{"compound": "bare Co(0001) slab", "system": "surface Co atom (bonded to 9 Co, and to Cl of the adsorbate; 0.1 Å above the adsorbate-free surface's top heavy atom; one of 10 alike) beside reacted GeCl4 (split into Ge (on Co) and 4 × Cl (on Co)), coverage 1.19 per nm²", "method": "r2SCAN ΔSCF on r2SCAN+rVV10 geometries", "remark": "its lab check passed, but had no case like this; other products may be lower; about the mean of a spin-split line", "core-level Co 2p3/2 binding-energy shift (relative to the substrate's own line) [eV]": -0.13, "initial-state part of the Co 2p3/2 shift (relative to the substrate's own line) [eV]": -0.13, "final-state (screening) part of the Co 2p3/2 shift (relative to the substrate's own line) [eV]": 0.00}